Calculated properties

## YCrSi (P4/nmm)
revTPSS results
remark: not the ground state; doubtful: it includes the strain energy of another functional's geometry
ΔH$_{f}$: -0.45 eV/atom

## Sr$_{2}$CaRuSe$_{6}$ (I4/m)
DFT (PBEsol) results
volume per atom: 25.2 A^3/atom

## Ba2Ca2Ag3AuBi4 (Cm)
PET-OMat-S (machine-learned potential) results
G$_{Hill}$: 17.05 GPa
Hill Young's modulus E$_{H}$: 44.07 GPa
maximum zone-centre vibrational frequency of the computational cell: 160.9 cm⁻¹
formation energy referenced to the P$\bar{3}$m1 phases of BaCaAu$_{2}$Bi$_{2}$ and BaCaAg$_{2}$Bi$_{2}$: -2.442 meV per atom
Poisson's ratio (Hill): 0.293
longitudinal sound speed in the polycrystalline material: 2.740 km s⁻¹

## Hg$_{6}$S$_{5}$Se (C222)
DFT (PBEsol) results
calculated bandgap energy: 0.00 eV

## In$_{4}$N$_{3}$As (P3m1), under uniaxial strain of -2.4% in the [0001] direction
SOGGA results
ΔE vs. the undeformed cell: 4.717 meV per atom
uniaxial tensile stress (negative in compression): -3.299 GPa

## aluminum (Al), uniaxial ε_[111] = -3.6%, ε$_{⊥}$ = 0
OFR2 results
ρ$_{0λ}$ within the basal plane: 5.103 10⁻¹⁶ Ω m²
c-axis resistivity scaling figure of merit (ρ$_{0λ}$): 5.714 10⁻¹⁶ Ω m²

## RhPt$_{3}$ (Pmmm)
PET-OMAD-S (machine-learned potential) results
remark: without LO-TO splitting
maximum zone-center phonon frequency (no LO-TO splitting): 210 cm⁻¹

## Cs2MgC2O6 (R-3m)
DFT (r2SCAN) results
volume per atom: 15.7 A^3/atom

## AuBO$_{2}$ (Fmmm)
N12 results
reciprocal of the direction-averaged inverse hole effective mass: 1.275 mₑ

## InGa$_{2}$BSb$_{3}$P (Cm), -1% (010) biaxial strain
DFT (PBEsol) results
frequency of the lowest Γ-point optical mode (negative values denote imaginary frequencies): 22.38 cm⁻¹

## Zn$_{2}$TeSe (Cm)
DFT (r2SCAN) results
frequency of the lowest Γ-point optical mode (negative values denote imaginary frequencies): 39.10 cm⁻¹

## LuScSi (I4/mmm)
DFT (PBEsol) results
frequency of the lowest Γ-point optical mode (negative values denote imaginary frequencies): 81.77 cm⁻¹